Computed values

Calculations on HfMnAu4 (P4/mmm) (4 GPa) with MACE-MPA-0 (machine-learned potential) yield a lowest optical phonon at the zone centre (negative if imaginary) of 62.91 cm⁻¹.

With vdW-DF3-opt2, we obtain for NaCa2AlS4 (I-42m) a lowest optical phonon at the zone centre (negative if imaginary) of 85.08 cm⁻¹.

Calculations on TiNbZn2 (P4/mmm) ([100] axis strained uniaxially by +2%) with HSE12 yield a lowest optical phonon at the zone centre (negative if imaginary) of 159.6 cm⁻¹.

Calculations on Ni2B (I4/mcm) (at 6 GPa) with PET-MAD-S 1.6 (machine-learned potential) yield a lowest optical phonon at the zone centre (negative if imaginary) of 141.9 cm⁻¹.